Simulation summary

With PBEsol ΔSCF on r2SCAN+rVV10 geometries, we obtain for a surface Zn atom (bonded to 3 O, and to Cl of the adsorbate; 1.4 Å below the adsorbate-free surface's top heavy atom; Zn-O 1.92 to 1.96 Å, Zn-adsorbate Cl 2.41 Å) beside intact adsorbed HfCl4 on hydroxylated wurtzite ZnO(0001) (5.6 bridging OH/nm²) (coverage 0.92 × 10¹⁴ cm⁻²) (remark: its lab check passed, but had no case like this; the slab has an unscreened polarization field; the slab's own field lowers the top's lines by roughly 0.2 eV against the substrate's; its calibration, in a metal, may not carry over; a bond of the surface opens) a Zn 2p3/2 core ionization energy (relative to the vacuum level of the surface with no adsorbate, calibrated using one experimental peak) of 1024.46 eV.